Simulation summary

- SrYIr4 (F-43m, No. 216), neutral Ir-on-Y antisite, 24-atom supercell, referenced to the pure elements: vdW-DF3-opt1 formation enthalpy 4.86 eV
- YSc2In3N6 (P4/mmm), neutral In vacancy (site 1 of 2), 48-atom cell, from the pure elements: DFT (r2SCAN) formation enthalpy 5.10 eV
- kagome metal KV3Sb5, neutral vacant vanadium site, 27-atom supercell, referenced to the pure elements: mBEEF (remark: doubtful: it includes the strain energy of another functional's geometry) formation enthalpy 1.60 eV
- IrBiSb (P-1), neutral Bi-on-Sb antisite, 36-atom cell, from the pure elements: DFT-PBEsol formation enthalpy 0.62 eV
- Ca3LaSn12 (P4/mmm, No. 123), neutral Sn-on-Ca antisite (site 2 of 2), 32-atom supercell, referenced to the pure elements: vdW-DF2 (remark: doubtful: it includes the strain energy of another functional's geometry) formation enthalpy 2.67 eV
- Sr4HfCoO8 (Cmmm, No. 65), neutral interstitial O, 28-atom supercell, referenced to the pure elements: vdW-DF-C09 (remark: doubtful: it includes the strain energy of another functional's geometry) formation enthalpy -0.14 eV
- Ru3PtPd2Si3 (Pm, No. 6), neutral Si-on-Pd antisite (3-fold site), 36-atom supercell, referenced to the pure elements: rev-vdW-DF2 (remark: doubtful: it includes the strain energy of another functional's geometry) formation enthalpy 0.00 eV
- ScInS3, neutral vacant S site (next to 1 In and 2 Sc) in a sheet, 20-atom supercell, referenced to the pure elements: BLYP formation enthalpy 1.44 eV
- Ga4Al2P3Sb3 (Pm, No. 6), neutral vacant Sb site (next to 2 Al and 2 Ga), 24-atom supercell, referenced to the pure elements: r²SCAN+SOC formation enthalpy 3.13 eV
- MnAl5 (P21/m), neutral Al vacancy (site 4 of 4), 36-atom cell, Al-rich: DFT (LDA) (remark: doubtful: it includes the strain energy of another functional's geometry) formation enthalpy 2.33 eV
- Sc8P3Te3S (R-3m, No. 166), neutral interstitial P, 30-atom supercell, referenced to the pure elements: r²SCAN+rVV10 formation enthalpy -3.91 eV
- Rh2Sb (Pnma, No. 62), neutral vacant Sb site, supercell of 24 atoms, under rhodium-rich conditions: DFT-PBEsol formation enthalpy 2.43 eV
- Sr3Ta4O12 (Im-3, No. 204), neutral interstitial N atom, 38-atom supercell, referenced to the pure elements: MACE-MPA-0 (machine-learned potential) formation enthalpy 1.45 eV
- Rh2Al3 (P-3m1, No. 164), neutral interstitial Rh, supercell of 30 atoms, under aluminum-rich conditions: DFT-PBEsol formation enthalpy -0.91 eV
- Y6Si2AsTe3 (P-1, No. 2), neutral vacant Y site (next to 3 Si and 3 Te), 36-atom supercell, referenced to the pure elements: MS0 (remark: doubtful: it includes the strain energy of another functional's geometry) formation enthalpy 4.41 eV
- MgSnSb (P1, No. 1), neutral vacant Mg site (site 1 of 2), 24-atom supercell, referenced to the pure elements: DFT-PBEsol formation enthalpy 1.76 eV
- Hf4ZrS8Te2 (P3m1), neutral Zr-on-Hf antisite (site 4 of 4), 45-atom cell, from the pure elements: OFR2 (remark: doubtful: it includes the strain energy of another functional's geometry) formation enthalpy -0.09 eV
- ZrSiC2 (P3m1, No. 156), neutral vacant Si site, 36-atom supercell, referenced to the pure elements: r²SCAN-L (remark: doubtful: it includes the strain energy of another functional's geometry) formation enthalpy 5.75 eV
- Ge4Si7C (R3, No. 146), neutral vacant Si site (site 2 of 5), 24-atom supercell, referenced to the pure elements: DFT (r2SCAN) formation enthalpy 2.42 eV
- Ta3TiVC5 (R3m, No. 160), neutral vanadium-on-Ti antisite, 40-atom supercell, referenced to the pure elements: hybrid DFT (HSE06) (remark: doubtful: it includes the strain energy of another functional's geometry) formation enthalpy 1.36 eV
- Ca4Sn3GeN8 (R-3m), neutral N vacancy (next to 3 Ca and 3 Sn), 32-atom cell, from the pure elements: hybrid DFT (HSE06) (remark: doubtful: it includes the strain energy of another functional's geometry) formation enthalpy 2.85 eV
- Mg4LaCu (P-62m), neutral Mg-on-La antisite, 54-atom cell, from the pure elements: DFT (LDA) (remark: doubtful: it includes the strain energy of another functional's geometry) formation enthalpy 1.21 eV
- NbCoTe2 (P3m1, No. 156), neutral Nb-on-Te antisite (4-fold site), 36-atom supercell, referenced to the pure elements: vdW-DF2 (remark: doubtful: it includes the strain energy of another functional's geometry) formation enthalpy 3.59 eV
- Ba2LuInSe5 (P21, No. 4), neutral Lu-on-Ba antisite (site 2 of 2), 36-atom supercell, referenced to the pure elements: PET-OMat-S (machine-learned potential) formation enthalpy 1.32 eV
- MnVSe3 (Pm, No. 6), neutral vacant Se site (next to 3 Mn and 1 V), 30-atom supercell, referenced to the pure elements: mBEEF (remark: doubtful: it includes the strain energy of another functional's geometry) formation enthalpy 1.07 eV
- KLiPdCl6 (P312, No. 149), neutral interstitial Ar atom, 27-atom supercell, referenced to the pure elements: DFT (r2SCAN) formation enthalpy 0.41 eV
- La5Pt2Sn (Fmmm, No. 69), neutral La-on-Pt antisite (site 1 of 2), 32-atom supercell, referenced to the pure elements: DFT-PBEsol formation enthalpy 2.99 eV
- CuBiSeTe, neutral Se-on-Te antisite in a sheet, 32-atom supercell, referenced to the pure elements: MACE-MPA-0 (machine-learned potential) formation enthalpy -0.23 eV
- W2Mo3AlN6 (P3m1, No. 156), neutral vacant Mo site (site 3 of 3), 48-atom supercell, referenced to the pure elements: DFT (r2SCAN) formation enthalpy 2.02 eV
- InBi (I4/m, No. 87), neutral vacant Bi site, supercell of 24 atoms, under indium-rich conditions: DFT-PBEsol formation enthalpy 0.69 eV
- Pt3Te8 (R-3), neutral Pt vacancy, 33-atom cell, Te-rich: DFT-PBEsol formation enthalpy 0.22 eV
- SrMg6Al2 (P4/mmm, No. 123), neutral Sr-on-Mg antisite (site 1 of 3), 72-atom supercell, referenced to the pure elements: PET-MAD-S 1.6 (machine-learned potential) formation enthalpy 0.78 eV